Task: estimate the r²SCAN result for V5Cr in #65.
Answer: lattice parameter a 4.152 angstrom, cell parameter along the b axis 12.66 angstrom, c lattice constant 2.943 angstrom, theoretical density 6.583 g/cc, average nearest-neighbor distance 2.526 angstrom and average distance between V and its 8 nearest neighbours 2.567 angstrom